First-principles data

- ordered Ti3Te0.5S0.5 [C2/m, no. 12], 2 + 2 superlattice: DFT (r2SCAN) atomic volume 16.7 Å³ per atom